Calculated properties

crystal & symmetry & functional & rms displacement at 298 K (Ca, c) [Å] & rms displacement at 298 K (Ca, perpendicular to c) [Å] & rms displacement at 298 K (Mg, c) [Å] & rms displacement at 298 K (Mg, perpendicular to c) [Å] & rms displacement at 298 K (Sb, c) [Å] & rms displacement at 298 K (Sb, perpendicular to c) [Å] \\
\hline
CaMg$_{2}$Sb$_{2}$ & P-3m1 & r2SCAN+rVV10 & 0.108 & 0.112 & 0.111 & 0.108 & 0.097 & 0.094 \\